First-principles data

Q: What does RPBE give for RuNbO4 (space group I-4m2) (remark: doubtful: it includes the strain energy of another functional's geometry)?
A: The heat of formation is -1.56 eV per atom.

Task: estimate the PBE+U result for Gd2Zr2Co4Ge7 (space group I4/mmm).
Answer: heat of formation -0.56 eV per atom

Q: What does PET-OMAD-S (machine-learned potential) give for Ge$_2$HfPt (space group Pmn2$_1$)?
A: The heat of formation is -0.54 eV per atom.

Task: estimate the PET-OMat-S (machine-learned potential) result for CoPtCu (space group I4mm).
Answer: heat of formation -0.01 eV per atom